Computed values

Compound  Case  Method  Remark  Binding energy of the Ir 4f7/2 photoemission line (zero at the Fermi level, calibrated using one measured line) [eV]  Ir 4f7/2 binding energy shift relative to the substrate peak [eV]
clean Ir(111)  surface Ir atom (bonded to 9 Ir, and to O of the adsorbate; level with the adsorbate-free surface's top heavy atom) beside intact adsorbed COS, areal coverage of 0.98 per square nanometer  PBEsol ΔSCF on r2SCAN+rVV10 geometries  its lab check passed, but had no case like this; at best metastable, as a reacted form is lower  60.59  -0.22